[r²SCAN] Ni2Sc6As (Immm): Sc 3d partial density of states at the Fermi level per eV per Sc atom = 0.83, Ni 3d partial density of states at the Fermi level per eV per Ni atom = 0.42, As 4s partial density of states at the Fermi level per eV per As atom = 0.033, As 4p partial density of states at the Fermi level per eV per As atom = 0.22
[r²SCAN] In12ScCa3 (P4/mmm): Ca 3d partial density of states at the Fermi level per eV per Ca atom = 0.34, Sc 3d partial density of states at the Fermi level per eV per Sc atom = 0.77, In 5s partial density of states at the Fermi level per eV per In atom = 0.10, In 5p partial density of states at the Fermi level per eV per In atom = 0.28
[r²SCAN] Al3PdNiCoZr3 (P-6): Zr 4d partial density of states at the Fermi level per eV per Zr atom = 0.52, Co 3d partial density of states at the Fermi level per eV per Co atom = 0.41, Ni 3d partial density of states at the Fermi level per eV per Ni atom = 0.28, Pd 4d partial density of states at the Fermi level per eV per Pd atom = 0.14, Al 3p partial density of states at the Fermi level per eV per Al atom = 0.27
[r²SCAN] YNi4Al8 (I4/mmm): Y 4d partial density of states at the Fermi level per eV per Y atom = 0.56, Ni 3d partial density of states at the Fermi level per eV per Ni atom = 0.44, Al 3p partial density of states at the Fermi level per eV per Al atom = 0.19
[r²SCAN] Au3Pt5 (Pmmm): Pt 5d partial density of states at the Fermi level per eV per Pt atom = 1.26, Au 5d partial density of states at the Fermi level per eV per Au atom = 0.28
[r²SCAN] Cu5Ti3 (Fmmm): Ti 3d partial density of states at the Fermi level per eV per Ti atom = 1.29, Cu 3d partial density of states at the Fermi level per eV per Cu atom = 0.14
[r²SCAN] Ni5La2B4 (C2/m): La 5d partial density of states at the Fermi level per eV per La atom = 0.44, La 4f partial density of states at the Fermi level per eV per La atom = 0.063, Ni 3d partial density of states at the Fermi level per eV per Ni atom = 0.44, B 2p partial density of states at the Fermi level per eV per B atom = 0.22
[r²SCAN] Al3Sc5Sr (P63/mcm): Sc 3d partial density of states at the Fermi level per eV per Sc atom = 1.14, Sr 4d partial density of states at the Fermi level per eV per Sr atom = 0.59, Al 3p partial density of states at the Fermi level per eV per Al atom = 0.21
[r²SCAN] Sn2Ag2YLa (P3m1): La 5d partial density of states at the Fermi level per eV per La atom = 0.23, La 4f partial density of states at the Fermi level per eV per La atom = 0.019, Y 4d partial density of states at the Fermi level per eV per Y atom = 0.23, Ag 4d partial density of states at the Fermi level per eV per Ag atom = 0.022, Sn 5s partial density of states at the Fermi level per eV per Sn atom = 0.003, Sn 5p partial density of states at the Fermi level per eV per Sn atom = 0.067
[r2SCAN+rVV10] Ag2Ba2Br (R-3m): Ba 5d partial density of states at the Fermi level per eV per Ba atom = 1.08, Ag 4d partial density of states at the Fermi level per eV per Ag atom = 0.037, Br 4p partial density of states at the Fermi level per eV per Br atom = 0.087
[r²SCAN] ScZr3Pd12 (P4/mmm): Sc 3d partial density of states at the Fermi level per eV per Sc atom = 0.097, Zr 4d partial density of states at the Fermi level per eV per Zr atom = 0.13, Pd 4d partial density of states at the Fermi level per eV per Pd atom = 0.015
[r²SCAN] InWNb14 (P4/mmm): Nb 4d partial density of states at the Fermi level per eV per Nb atom = 1.05, W 5d partial density of states at the Fermi level per eV per W atom = 0.65, In 5s partial density of states at the Fermi level per eV per In atom = 0.076, In 5p partial density of states at the Fermi level per eV per In atom = 0.36